niobium monocarbide (NbC) (Fm-3m, no. 225), Pd interstitial defect by DFT-r2SCAN (remark: not checked against measurements; it pushes an atom of C off its site) → solution energy (against bulk Pd) 7.06 eV
monoclinic zirconium dioxide, defect pair of Ga at the Zr position and Ga at the Zr position, lowest-energy configuration for each charge state by DFT-r2SCAN (remark: not checked against measurements) → lowest principal value of the elastic dipole (positive if it expands the crystal) (charge -2, Fermi level at the valence band top) -14.1 eV, middle principal value of the elastic dipole (positive if it expands the crystal) (charge -2, Fermi level at the valence band top) -0.2 eV, highest principal value of the elastic dipole (positive if it expands the crystal) (charge -2, Fermi level at the valence band top) 2.6 eV
magnesium aluminum oxide spinel, Ba at the Al position by DFT-HSE06 → distance from the Ba atom to its nearest neighbour, O (charge -1) 2.39 Å, displacement of the Ba atom from the lattice site (charge -1) 0.05 Å
amorphous In-Ga-Zn oxide (In:Ga:Zn = 3:1:1), In atom (bonded to 5 O and 1 H; to 5 O without the defect; 2.40 Å from the defect) at an O vacancy holding one H (charge -1; as H on metal; the missing O was bonded to 4 In; nearest metals In at 2.1 Å, In at 2.1 Å, In at 2.5 Å, In at 2.6 Å and In at 2.8 Å) by DFT-r2SCAN (remark: not checked against measurements; a learned potential made the glass; it may ionize in a larger cell; metals trap two of the electrons, and in HSE06 such forms are almost never as stable as charge +1; without the cell's charged background, about 0.2 eV higher per unit of positive charge; with the core hole its sign may differ) → initial-state In 1s binding-energy shift (relative to its element's mean in the defect-free film) -0.41 eV, initial-state In 1s binding-energy shift (relative to the same atom without the defect) 0.03 eV
non-crystalline In–Ga–Zn oxide with [In]:[Ga]:[Zn] = 2:1:2, O atom (bonded to 2 In, 1 Ga and 1 Zn; 2.52 Å from the defect) at interstitial H (charge -1; as H on metal; nearest metals Ga at 1.7 Å, In at 1.8 Å, Zn at 3.0 Å, In at 3.0 Å and Zn at 3.1 Å) by DFT-r2SCAN (remark: such values missed their lab check; a learned potential made the glass; usually not the lowest form at this charge; includes a lasting rearrangement of the glass) → quadrupole coupling C_Q of ¹⁷O 1.92 MHz, field-gradient asymmetry η 0.31
a-GaZnO (Ga:Zn = 1:2), O atom (bonded to 1 Ga and 2 Zn; 3.11 Å from the defect) at an O vacancy (charge 0; the missing O was bonded to 1 Ga and 2 Zn; nearest metals Zn at 1.6 Å, Zn at 1.6 Å, Ga at 1.6 Å, Zn at 3.3 Å and Zn at 3.4 Å) by LAK on r²SCAN geometries (remark: such values missed their lab check; a learned potential made the glass; the sign means little, as η is near 1) → quadrupole coupling C_Q of ¹⁷O -3.50 MHz
gas-phase protolysis Mo((CH3)3CN)2(N(CH3)2)2 + CH3OH → Mo((CH3)3CN)2(N(CH3)2)(CH3O) + HN(CH3)2 by transition-state theory with Eckart tunneling on r²SCAN-D4//ωB97X-D3(BJ) (remark: the same calculation in ωB97M-V missed its lab check on rates) → log10 of the rate constant in cm³ molecule⁻¹ s⁻¹ (100 °C, high-pressure limit) -16.1, log10 of the rate constant in cm³ molecule⁻¹ s⁻¹ (200 °C, high-pressure limit) -16.0, log10 of the rate constant in cm³ molecule⁻¹ s⁻¹ (300 °C, high-pressure limit) -16.0, log10 of the rate constant in cm³ molecule⁻¹ s⁻¹ (400 °C, high-pressure limit) -15.9
amorphous In-Ga-Zn oxide (In:Ga:Zn = 1:4:1), O atom (neighbours Ga at 1.81 Å (which has 4 O), Zn at 1.94 Å (4 O), In at 2.01 Å (5 O)), defect-free, quenched sample 3, 1 eV broadening, energy scale calibrated to ZnO's measured peak by r²SCAN with a full core hole (remark: such values missed their lab check; a learned potential made the glass) → onset of the O K-edge absorption (where the cross-section reaches 0.25 Mb) 531.99 eV, centroid of the O K-edge absorption (over 528 to 548 eV) 538.78 eV, peak energy of the O K-edge absorption (1st of 2 peaks) 535.9 eV, peak energy of the O K-edge absorption (2nd of 2 peaks) 538.4 eV